Simulation summary

Within GGA-PBEsol, the band of the Al-N stretch of NH2 bonded to Al (mixed with the motion of the slab's own bonds; 2 modes per cell) at the reacting site before the step N-H* + HfCl4 → N-HfCl3* + HCl on AlN(10-10) with 1 ML NH2 atop surface Al and 1 ML H atop surface N (one per site) (in-plane cell area of 0.9 nm²) (remark: not checked against measurements) is found to have a surface-normal component of the infrared intensity per cell of 0.2 km/mol. The reaction Mg* + THF(g) → Mg(THF)* at a top Mg atom (originally bonded to 5 Cl) on (10-14) surface of MgCl2 (surface area of 1.56 nm² per cell) was studied in r²SCAN+rVV10 (remark: not checked against measurements), where its ligand-uptake reaction energy equals -1.18 eV. Within LAK on r²SCAN geometries, an O atom (bonded to 2 Ga and 1 Zn; 3.64 Å from the defect) at interstitial H (charge -1; as H on metal; nearest metals Zn at 1.5 Å, Ga at 2.1 Å, In at 3.3 Å, Zn at 3.4 Å and Ga at 3.5 Å) in amorphous mixed oxide of indium, gallium and zinc in the atomic proportions 1:2:1 (remark: such values missed their lab check; a learned potential made the glass; usually not the lowest form at this charge; includes a lasting rearrangement of the glass) is found to have a ¹⁷O quadrupolar coupling constant C_Q of 5.41 MHz. NF2 adsorbed on bare Cu(111) (coverage 1.14 per nm², intact) was studied in rev-vdW-DF2 (remark: the same calculation in r2SCAN+rVV10 missed its lab check), where its adsorption energy, negative when adsorption is favourable equals -1.08 eV. Within r²SCAN, glide by [100] on the (010) slip plane of tungsten silicide [I4/mmm] (cut between adjacent atomic planes with a spacing of 1.61 Å) (remark: not checked against measurements) is found to have an unstable stacking fault energy γ_usf with relaxation only normal to the slip plane of 2384 mJ/m², a fraction of the full slip at which the generalized stacking fault energy peaks, relaxed only along the normal of 0.5 and a maximum restoring stress, relaxation along the plane normal only of 25.10 GPa. Within ωB97X-D3(BJ), gaseous Hf(NEtMe)2⁻ (doublet, anion of: bis(ethylmethylamido)hafnium) (remark: more diffuse functions might bind the anion more) is found to have a centre-to-ligand Hf–N distance of 2.108 Å and an angle subtended at Hf by two N atoms of 133 °. Within r²SCAN with semicore states, a Zn atom (bonded to 4 O at 1.94 to 2.08 Å) in amorphous InGaZnO4 (a-InGaZnO4) (pristine structure from quench run 3) (remark: such values missed their lab check; a learned potential made the glass) is found to have a ⁶⁷Zn NMR quadrupolar coupling parameter C_Q of 14.5 MHz. V_O in hexagonal lanthanum sesquioxide (4-coordinate O site, mean O–La bond length 2.39 Å, spin-only moments 1 μB (charge -1) and 2 μB (charge -2), charge -1 in a higher-lying local minimum) was studied in DD-r²SCAN (remark: one charge is never the lowest (negative U); the spin is unsure), where its transition level ε(-/2-) measured from the VBM equals 5.25 eV and its transition level ε(-/2-) measured down from the CBM equals 0.78 eV.